Calculated properties

When Al1 Ga1 Mg3 O6 (R3m) is calculated with mBJ, the calculated bandgap energy is 5.15 eV.

We ran DFT-r2SCAN on beta-tin Si (I41/amd) and found that its longitudinal acoustic velocity (polycrystalline average) is 7.654 km/s, its transverse sound velocity vt of the polycrystalline aggregate is 4.129 km/s and its θD^el is 553.1 K. When Si (Fd-3m) is measured, the longitudinal speed of sound is 8.43 km/s (approximate, anisotropic) and the transverse speed of sound is 5.35 km/s (298 K, isotropic average from elastic moduli). When Si (diamond, Fd-3m) is measured, the Debye temperature is 645 K (300 K).

When H1 Mn1 O2 (Cmcm) (constrained to the HCoO2 lattice) is calculated with DFT-PBEsol, the DOS within ~0.2 eV of EF is 0.379 states/eV per atom, the DOS spin polarization near EF is -42.68 % and the largest on-site spin moment is 2.098 Bohr magnetons.

When Y4MgZnS8 (F-43m) is calculated with DFT (LDA), the calculated bandgap energy is 0.97 eV.